Calculated properties

| Compound | Symmetry | Case | Method | Remark | Result | measured |
|---|---|---|---|---|---|---|
| Mg2MnSe3 | Imm2 | parallel spin alignment | LDA | - | largest spin moment on one atom 4.098 μB | - |
| alpha-O | C2/m | - | HISS | - | largest spin moment on one atom 0.661 μB | - |
| tetragonal La2CoO4 | I4/mmm | - | MS1 | doubtful: the run may have ended in a false, metastable or unconverged electronic or spin state | largest spin moment on one atom 0.951 μB | La2CoO4 (Cmce): ordered moment 2.9 μB (for Co) |
| ScVTa2O8 | P2 | biaxially strained by +3% in the (001) plane, cell otherwise fixed | SCAN+rVV10 | - | largest spin moment on one atom 1.850 μB | - |
| FrMnP | P4/nmm | - | SCAN0 | - | largest spin moment on one atom 4.016 μB | - |
| Hf2MoTiO8 | C222 | - | HSE06 | - | largest spin moment on one atom 1.659 μB | - |
| BaOsF6 | R-3m | at a pressure of 2.5 GPa | HSE06 | doubtful: the result may have an error that comes from the set-up or the analysis | largest spin moment on one atom 1.237 μB | - |
| Na5CrNi4O10 | R-3m | - | PBE+U | - | largest spin moment on one atom 2.960 μB | - |
| WNi7 | Fm-3m | +1.6% uniaxial strain along [111] | HSE06 | doubtful | largest spin moment on one atom 1.043 μB | - |
| In2PbFeCl6 | R-3 | -1.6% uniaxial strain along [11-20] | r2SCAN | - | largest spin moment on one atom 3.451 μB | - |
| ScBi2FeO6 | R-3 | on the lattice of TiBi2FeO6 | LAK | - | largest spin moment on one atom 4.142 μB | - |
| Ca2MnSbO6 | C2/m | +2.4% shear strain between [001] and [010] | AK13 | not the ground state | largest spin moment on one atom 3.794 μB | - |
| NpTeO5 | - | ultrathin sheet | HSE06 | - | largest spin moment on one atom 1.108 μB | - |
| BaSrCrNbO6 | F-43m | spin-polarized, FM | PBEsol+SOC | - | largest spin moment on one atom 2.641 μB; largest orbital moment on one atom, in size 0.037 μB | - |
| Mg2CuHg3O6 | C2/m | - | HSE06 | - | largest spin moment on one atom 0.799 μB | - |
| C12H12Br2Cl2CuN2 | P-1 | biaxially strained by +3% in the (001) plane, cell otherwise fixed | HSE06+D3 | - | largest spin moment on one atom 0.585 μB | - |